Calculated properties

Within rev-vdW-DF2, BHOC(CH₃)(CHC(CH₃)(O)) on Rh(111) is found to have a shortest B–Rh bond length between adsorbate and surface of 2.09 Å, a shortest H–Rh bond length between adsorbate and surface of 1.68 Å, a shortest C–Rh bond length between adsorbate and surface of 2.11 Å, a shortest O–Rh bond length between adsorbate and surface of 2.17 Å, a length of the B–H bond in the adsorbed state of 1.46 Å and a length of the B–O bond in the adsorbed state of 1.38 Å.